Simulation summary

the β-In0.25Al0.75GaO3/β-Al1.5In0.25Ga0.25O3 heterojunction on a (001) β-Ga2O3 substrate was studied in a dielectric-dependent hybrid + spin-orbit coupling (remark: this method failed a lab check: barrier for holes), where its valence-band offset (β-In0.25Al0.75GaO3 minus β-Al1.5In0.25Ga0.25O3) equals 0.289 eV.
P63/mmc Zr3Al3C5(0001) on I4/mmm K2HgO2(101) was studied in r2SCAN+rVV10, where its closest atomic contact across the interface equals 1.69 Å and its interface dipole barrier equals 1.83 eV.
a Ta2Ni(211)/calcium fluoride (111) junction was studied in r2SCAN+rVV10 (remark: this method failed a lab check: work of separation), where its interface separation energy equals 0.866 J/m^2.
Within r2SCAN+rVV10, P6/mmm NbAu2(10-10) on P42/mnm MnO2(100) (remark: this method failed a lab check: work of separation) is found to have an interface separation energy of 4.27 J/m^2.
a palladium diarsenide (100)/hafnium silicate (110) junction was studied in r2SCAN+rVV10, where its closest atomic contact across the interface equals 1.97 Å and its interface dipole barrier equals -0.144 eV.
Within r2SCAN+rVV10, a platinum(111)/tantalum dioxide (101) junction, coincidence cell 2 is found to have an interface separation energy of 3.73 J/m^2, a closest atomic contact across the interface of 2.57 Å and a ΔΦ (Pt relative to TaO2) of 2.38 eV.
Within r2SCAN+rVV10 with HSE06 band edges, the lead selenide (100)/calcium hydride chloride (001) heterointerface is found to have a valence-band offset (PbSe minus CaHCl) of 2.83 eV and a conduction-band offset (PbSe minus CaHCl) of -1.78 eV.
Within r2SCAN+rVV10 with HSE06 band edges, sodium(110) on cesium zirconium chloride (110) (remark: this method failed a lab check: a barrier's change between two metals on one substrate) is found to have an electron Schottky barrier of 0.382 eV and a hole Schottky barrier of 4.54 eV.
a ZrRu(110)/gadolinium oxide (110) junction was studied in r2SCAN+rVV10, where its closest atomic contact across the interface equals 2.11 Å and its interface dipole barrier equals 2.65 eV.
the magnesium indium sulfide (100)/RbNdSe2(0001) heterointerface was studied in r2SCAN+rVV10 with HSE06 band edges (remark: 4f levels left out), where its valence-band offset (MgIn2S4 minus RbNdSe2) equals -1.97 eV and its conduction-band offset (MgIn2S4 minus RbNdSe2) equals -1.76 eV.
Within r2SCAN+rVV10, a nickel(II) sulfide (10-11)/aluminum tantalate (010) junction (remark: this method failed a lab check: work of separation) is found to have an interface separation energy of 0.368 J/m^2.
Within r2SCAN+rVV10 with HSE06 band edges, aluminum(110) on ScAl3N4(010) [wurtzite (11-20)], coincidence cell 2 (remark: this method failed a lab check: a barrier's change between two metals on one substrate) is found to have an electron Schottky barrier of 1.69 eV and a hole Schottky barrier of 3.35 eV.